Simulation summary

Formula & System & Functional & Remark & Result \\
\hline
amorphous indium zinc oxide with an atomic In:Zn ratio of 1:3 & Zn atom (bonded to 4 O; 3.45 Å from the defect) at interstitial H (charge -1; as a hydroxyl; nearest metals Zn at 2.3 Å, Zn at 2.3 Å, Zn at 2.4 Å, Zn at 2.5 Å and Zn at 2.7 Å) & r2SCAN & such values missed their lab check; a learned potential made the glass; it may ionize in a larger cell; metals trap two of the electrons, and in HSE06 such forms are almost never as stable as charge +1; includes a lasting rearrangement of the glass & ⁶⁷Zn quadrupolar coupling constant C_Q 15.9 MHz; η_Q 0.49 \\
amorphous InGaZnO4 (cooled at 3 K/ps) & Zn atom (bonded to 4 O; 3.51 Å from the defect) at an O vacancy (charge +2; the missing O was bonded to 1 In and 2 Ga; nearest metals Ga at 2.4 Å, Zn at 2.7 Å, Ga at 2.7 Å, In at 2.8 Å and Zn at 2.8 Å) & LAK on r²SCAN geometries & such values missed their lab check; a learned potential made the glass & ⁶⁷Zn quadrupolar coupling constant C_Q -25.4 MHz \\
amorphous gallium zinc oxide with an atomic Ga:Zn ratio of 1:5 & Zn atom (bonded to 4 O; 2.57 Å from the defect) at interstitial H (charge -1; as a hydroxyl; nearest metals Zn at 2.5 Å, Zn at 2.6 Å, Zn at 2.7 Å, Zn at 3.0 Å and Zn at 3.0 Å) & r2SCAN & such values missed their lab check; a learned potential made the glass; it may ionize in a larger cell; metals trap two of the electrons, and in HSE06 such forms are almost never as stable as charge +1 & ⁶⁷Zn quadrupolar coupling constant C_Q 22.0 MHz; η_Q 0.17 \\
amorphous indium zinc oxide with an atomic In:Zn ratio of 1:5 & Zn atom (bonded to 4 O; 3.88 Å from the defect) at an O vacancy (charge 0; the missing O was bonded to 1 In and 3 Zn; nearest metals Zn at 1.7 Å, Zn at 1.8 Å, Zn at 2.1 Å, In at 2.2 Å and Zn at 2.9 Å) & r2SCAN & such values missed their lab check; a learned potential made the glass; it may ionize in a larger cell & ⁶⁷Zn quadrupolar coupling constant C_Q 25.8 MHz; η_Q 0.35 \\
non-crystalline In–Ga–Zn oxide with [In]:[Ga]:[Zn] = 1:1:2 & Zn atom (bonded to 3 O and 1 H; to 4 O without the defect; 1.72 Å from the defect) at an O vacancy holding one H (charge +1; as H on metal; the missing O was bonded to 1 In, 1 Ga and 2 Zn; nearest metals Zn at 1.9 Å, Zn at 1.9 Å, In at 2.3 Å, Ga at 2.9 Å and Ga at 3.6 Å) & HSE06 on r²SCAN geometries & such values missed their lab check; a learned potential made the glass & ⁶⁷Zn quadrupolar coupling constant C_Q -9.5 MHz \\
non-crystalline In–Ga–Zn oxide with [In]:[Ga]:[Zn] = 1:3:2 & Zn atom (bonded to 4 O; 3.76 Å from the defect) at an O vacancy (charge 0; the missing O was bonded to 1 In and 2 Ga; nearest metals Ga at 1.5 Å, Ga at 1.6 Å, In at 2.7 Å, Zn at 3.3 Å and In at 3.5 Å) & r2SCAN & such values missed their lab check; a learned potential made the glass & ⁶⁷Zn quadrupolar coupling constant C_Q -29.0 MHz; η_Q 0.46 \\
amorphous gallium zinc oxide with an atomic Ga:Zn ratio of 5:1 & Zn atom (bonded to 4 O; 3.41 Å from the defect) at interstitial H (charge -1; as a hydroxyl; nearest metals Ga at 2.3 Å, Ga at 2.4 Å, Ga at 2.4 Å, Ga at 2.9 Å and Ga at 3.0 Å) & r2SCAN & such values missed their lab check; a learned potential made the glass; metals trap two of the electrons, and in HSE06 such forms are almost never as stable as charge +1 & ⁶⁷Zn quadrupolar coupling constant C_Q -17.3 MHz; η_Q 0.44 \\
non-crystalline In–Ga–Zn oxide with [In]:[Ga]:[Zn] = 2:1:2 & Zn atom (bonded to 4 O at 1.93 to 2.05 Å), quenched, defect-free, sample ID 1 & r²SCAN with semicore states & such values missed their lab check; a learned potential made the glass & ⁶⁷Zn quadrupolar coupling constant C_Q -20.9 MHz \\
non-crystalline In–Ga–Zn oxide with [In]:[Ga]:[Zn] = 2:1:1 & Zn atom (bonded to 4 O at 1.89 to 2.02 Å), quenched, defect-free, sample ID 5 & r2SCAN & such values missed their lab check; a learned potential made the glass & ⁶⁷Zn quadrupolar coupling constant C_Q 17.3 MHz; η_Q 0.66 \\
amorphous In-Ga-Zn oxide (In:Ga:Zn = 3:1:2) & Zn atom (bonded to 4 O at 1.91 to 2.00 Å) (the higher in coupling of 2 such), defect-free, quenched sample 1 & LAK on r²SCAN geometries & such values missed their lab check; a learned potential made the glass & ⁶⁷Zn quadrupolar coupling constant C_Q 20.8 MHz \\
amorphous In-Ga-Zn oxide (In:Ga:Zn = 1:1:4) & Zn atom (bonded to 5 O; to 4 O without the defect; 2.98 Å from the defect) at interstitial H (charge -1; as a hydroxyl; nearest metals Ga at 2.4 Å, Zn at 2.5 Å, Zn at 2.6 Å, Ga at 2.8 Å and Ga at 3.0 Å) & LAK on r²SCAN geometries & such values missed their lab check; a learned potential made the glass; it may ionize in a larger cell; metals trap two of the electrons, and in HSE06 such forms are almost never as stable as charge +1 & ⁶⁷Zn quadrupolar coupling constant C_Q -24.9 MHz \\
amorphous In-Ga-Zn oxide (In:Ga:Zn = 5:1:6) & Zn atom (bonded to 4 O; 3.47 Å from the defect) at an O vacancy (charge 0; the missing O was bonded to 1 In, 1 Ga and 2 Zn; nearest metals Ga at 1.5 Å, In at 2.0 Å, Zn at 2.1 Å, Zn at 2.8 Å and Zn at 2.9 Å) & LAK on r²SCAN geometries & such values missed their lab check; a learned potential made the glass & ⁶⁷Zn quadrupolar coupling constant C_Q -16.3 MHz \\
amorphous indium zinc oxide with an atomic In:Zn ratio of 1:2 & Zn atom (bonded to 4 O at 1.92 to 2.02 Å), quenched, defect-free, sample ID 1 & r²SCAN with semicore states & such values missed their lab check; a learned potential made the glass & ⁶⁷Zn quadrupolar coupling constant C_Q 30.6 MHz \\
non-crystalline In–Ga–Zn oxide with [In]:[Ga]:[Zn] = 2:1:3 & Zn atom (bonded to 4 O at 1.97 to 2.02 Å), quenched, defect-free, sample ID 1 & HSE06 on r²SCAN geometries & such values missed their lab check; a learned potential made the glass & ⁶⁷Zn quadrupolar coupling constant C_Q 21.4 MHz \\
amorphous Ga-Zn oxide (Ga:Zn = 1:1) & Zn atom (with a share of the trapped electrons; neighbours O at 1.98, 2.00 and 2.00 Å; nearest metal Ga at 2.33 Å; 4.2 Å from the defect) at interstitial H (charge -1; as a hydroxyl; nearest metals Zn at 2.3 Å, Ga at 2.3 Å, Ga at 2.5 Å, Ga at 3.2 Å and Zn at 3.3 Å) & r2SCAN & such values missed their lab check; a learned potential made the glass; it may ionize in a larger cell; metals trap two of the electrons, and in HSE06 such forms are almost never as stable as charge +1; includes a lasting rearrangement of the glass & ⁶⁷Zn quadrupolar coupling constant C_Q -13.2 MHz; η_Q 0.76 \\
non-crystalline In–Ga–Zn oxide with [In]:[Ga]:[Zn] = 1:3:6 & Zn atom (bonded to 4 O at 1.92 to 2.15 Å), quenched, defect-free, sample ID 4 & HSE06 on r²SCAN geometries & such values missed their lab check; a learned potential made the glass & ⁶⁷Zn quadrupolar coupling constant C_Q 25.5 MHz \\
non-crystalline In–Ga–Zn oxide with [In]:[Ga]:[Zn] = 10:1:1 & Zn atom (bonded to 4 O at 1.89 to 2.06 Å), quenched, defect-free, sample ID 3 & HSE06 on r²SCAN geometries & such values missed their lab check; a learned potential made the glass & ⁶⁷Zn quadrupolar coupling constant C_Q 22.4 MHz \\
amorphous In-Zn oxide (In:Zn = 1:1) & Zn atom (bonded to 4 O; 3.77 Å from the defect) at an O vacancy holding one H (charge +1; as H on metal; the missing O was bonded to 1 In and 3 Zn; nearest metals Zn at 1.9 Å, In at 1.9 Å, Zn at 2.1 Å, Zn at 2.6 Å and Zn at 3.3 Å) & HSE06 on r²SCAN geometries & such values missed their lab check; a learned potential made the glass & ⁶⁷Zn quadrupolar coupling constant C_Q -17.8 MHz \\
amorphous In-Ga-Zn oxide (In:Ga:Zn = 3:1:1) & Zn atom (bonded to 4 O; 4.00 Å from the defect) at interstitial H (charge -1; as H on metal; nearest metals Zn at 1.7 Å, In at 1.9 Å, Zn at 2.3 Å, In at 2.7 Å and In at 3.3 Å) & HSE06 on r²SCAN geometries & such values missed their lab check; a learned potential made the glass; usually not the lowest form at this charge; includes a lasting rearrangement of the glass & ⁶⁷Zn quadrupolar coupling constant C_Q 13.5 MHz \\
amorphous gallium zinc oxide with an atomic Ga:Zn ratio of 1:2 & Zn atom (bonded to 5 O at 1.99 to 2.13 Å), quenched, defect-free, sample ID 1 & r2SCAN & such values missed their lab check; a learned potential made the glass & ⁶⁷Zn quadrupolar coupling constant C_Q 13.9 MHz; η_Q 0.59 \\